Compound	Symmetry	Case	Theory	Result
Nb1 O4 Pb2	I4/mmm, #139	fixed Ba2NbO4 cell	r2SCAN	avg. NN distance rNN 2.181 Å; mean distance between the lead site and the 9 closest atoms 2.883 Å
C8H8N18O8	P-1, #2	(001) biaxial strain, ε∥ = +2%, ε⊥ = 0	HSE06+D3	avg. NN distance rNN 1.191 Å; minimum distance from O to its nearest neighbors 1.217 Å; longest O bond length in the first coordination shell 1.226 Å
As2 Se5 Sn2	P-3m1, #164	shear strain of +4.5% between the [1-100] and [0001] directions	HSE06+D3	avg. NN distance rNN 2.716 Å; minimum distance from Sn to its nearest neighbors 2.897 Å; longest Sn bond length in the first coordination shell 2.959 Å
MgMnO3	Cmcm	on the lattice of MgVO3	r2SCAN	avg. NN distance rNN 1.822 Å; average Mn-site bond length (first coordination sphere) 1.697 Å
Au4 Ba1 Sb2	R-3m, #166	fixed SrAu4Sb2 cell	r2SCAN	avg. NN distance rNN 2.835 Å; mean distance between the barium site and the 14 closest atoms 3.562 Å
β-Ga2Se3	-	+1% axial strain along [010] at fixed cross-section	HSE06	avg. NN distance rNN 2.387 Å; minimum distance from Ga to its nearest neighbors 2.338 Å; longest Ga bond length in the first coordination shell 2.474 Å
Al1 Co2 Cu1	P4/mmm, #123	fixed Ru2CuAl cell	PBEsol	avg. NN distance rNN 2.550 Å; mean distance between the cobalt site and the 8 closest atoms 2.550 Å
Fe1 Hf2 Mn3	R-3m, #166	(10-10) biaxial strain, ε∥ = +2.25%, ε⊥ = 0	PBEsol	avg. NN distance rNN 2.577 Å; minimum distance from Hf to its nearest neighbors 2.838 Å; longest Hf bond length in the first coordination shell 3.057 Å